DFT results

CoGeTe (space group Pbca), temperature: 600, bands: hse06, doping: 21 by Boltzmann transport at a constant relaxation time (r2SCAN's bands fitted to HSE06's, with spin-orbit coupling) => Seebeck coefficient at 600 K and a hole concentration of 10²¹ cm⁻³ in the constant relaxation time approximation 74 uV/K, hole conductivity effective mass at p = 10²¹ cm⁻³ and 600 K 0.95 m0, Fermi surface complexity factor at a hole concentration of 10²¹ cm⁻³ and 600 K 1.5, peak thermoelectric power factor (PF) for holes at 600 K with a constant relaxation time of 10 fs 19.9 μW/(cm K²), maximum p-type power factor along the best axis at 600 K (τ = 10 fs) 25.5 μW/(cm K²), p-type power factor anisotropy at 600 K (best-axis peak over worst-axis value at the same doping) 1.5
As2S3 (space group P-3m1), temperature: 600, bands: hse06, doping: 21 by Boltzmann transport at a constant relaxation time (r2SCAN's bands fitted to HSE06's, with spin-orbit coupling) => Seebeck coefficient at 600 K and a hole concentration of 10²¹ cm⁻³ in the constant relaxation time approximation 149 uV/K, hole conductivity effective mass at p = 10²¹ cm⁻³ and 600 K 0.83 m0, Fermi surface complexity factor at a hole concentration of 10²¹ cm⁻³ and 600 K 6.9, peak thermoelectric power factor (PF) for holes at 600 K with a constant relaxation time of 10 fs 75.8 μW/(cm K²), maximum p-type power factor along the best axis at 600 K (τ = 10 fs) 94.1 μW/(cm K²), p-type power factor anisotropy at 600 K (best-axis peak over worst-axis value at the same doping) 2.4